DFT results

Compound	System	Method	Remark	Ground-state partial charge on O from Bader analysis [e]	Bader charge of O with the core hole (hole charge included) [e]
α-cristobalite SiO2(101) with 4.9 Q³ silanols/nm²	surface O atom (bonded to Si, and to Si of the adsorbate; level with the adsorbate-free surface's top heavy atom) beside the adsorbed product of the step O-SiH(NMe2)2* + H → O-SiH(NMe2)(NMeCH2)* + H2 (earlier: SiH(NMe2)3 binds at O-H and loses NMe2 as HNMe2), adsorption density 0.61 nm⁻²	r2SCAN on r2SCAN+rVV10 geometries	the product may have lower forms	-1.63	-0.92